Simulation summary

| Crystal | Space group | System | Method | Remark | CBM effective mass [m₀] |
|---|---|---|---|---|---|
| Al4AsSb3 | Amm2, #38 | - | LDA | - | 0.09 |
| Ba2RhTaO6 | Fm-3m, #225 | - | TASK | doubtful | 0.41 |
| Mg5Se2Te3 | I-4m2, #119 | - | r2SCAN+D4 | - | 0.22 |
| RbKH2 | R3m, #160 | - | WC | - | 0.47 |
| BAl4Sb5 | I-4 | - | LDA | doubtful | 0.31 |
| Li3F2Cl | P-3m1, #164 | - | MS1 | - | 0.78 |
| Li2CdGeSe2Te2 | Fmm2, #42 | - | EV93 | - | 0.31 |
| MgZn2S2Te | Imm2, #44 | - | GGA-PBEsol | - | 0.16 |
| Cd6Te3S2Se | Cm, #8 | - | r²SCAN | - | 0.11 |
| Cs2BaMg2S4 | C2/m, #12 | - | TASK | - | 0.59 |
| LuGaAl2S6 | R3m, #160 | - | r²SCAN | - | 0.30 |
| Pb2TeBr2 | R-3m, #166 | - | GLLB-SC | - | 0.27 |
| MgCuAgHfTe4 | I-4 | - | optB86b-vdW | doubtful | 0.46 |
| KPSSe2 | Immm | - | GGA-PBEsol | doubtful | 0.51 |
| Pb3CdSSe3 | Imm2, #44 | - | rVV10 | doubtful | 0.22 |
| Ca2CdSe2F2 | P-4m2 | - | GGA-PBEsol | - | 0.26 |
| CdHgZn2Te2Se2 | P2, #3 | - | r2SCAN+D3(BJ)+SOC | - | 0.07 |
| Ge7S2Se2Te3 | C2/m, #12 | - | HSE | doubtful | 0.25 |
| SnGeSi2O8 | Cmm2 | - | LDA | - | 0.32 |
| Rb3K3Hg3Te2Se | Imm2, #44 | - | GGA-PBEsol | doubtful | 0.44 |
| Bi2Sb2SeTe5 | C2/m | - | HLE17 | - | 0.14 |
| Sr3S2Se | P-3m1, #164 | - | r²SCAN | - | 0.41 |
| CaSnN2 | P4/nmm | - | GGA-PBEsol | - | 0.18 |
| LaLu3S4F4 | Imm2 | - | GGA-PBEsol | - | 0.38 |
| Y3Sc2GaN6 | P4/mmm | - | r²SCAN | - | 0.26 |
| Ag4TiGeS6 | P1, #1 | - | r2SCAN+SOC | doubtful | 1.94 |
| Rb2BeO2 | I4/mmm | - | LDA | - | 0.42 |
| TiAs2O6F2 | P-3m1 | - | GAM | doubtful | 1.05 |
| ScAlN2 | R3m, #160 | at 16 GPa | LDA | doubtful | 1.43 |
| BaPbWO6 | P312 | - | MS1 | - | 0.47 |
| Al2AsP | R3m | - | r²SCAN | - | 0.32 |
| NaCu2VSe4 | P-42m | - | r²SCAN | doubtful | 2.70 |